Calculated properties

Compound; Case; Functional; Remark; Result
clean (110) surface of molybdenum; "reaction MoF6 → MoF4* + F* + F* at a full inhibitor layer of pyridine (bound by pyridine → C5H4N* + ½ H2; 4.6 per nm²), A = 1.54 nm² per cell"; r²SCAN+rVV10; "not checked against measurements; the inhibitors move aside, over an unknown barrier"; E(adsorbed products) − E(separated reactants) -2.66 eV
dried amorphous SiO2, with strained, exposed Si and 1.4 free OH per nm²; "reaction Mo(PhEt)2 → Mo(PhEt)* + PhEt (with further changes of bonds; Mo(PhEt)2 = bis(ethylbenzene)molybdenum), 1.45 nm² cell, gas at 10 Pa"; transition-state theory on HSE06-D3(BJ)//r²SCAN+rVV10; "not checked against measurements; one patch of a glass that a learned potential made; other bonds change too; the slab has a lower form"; "E_a for desorption of the gaseous product (Arrhenius, 250 °C) 0.67 eV; log10 k_des (k_des in s⁻¹) for the gaseous product at 250 °C 11.7"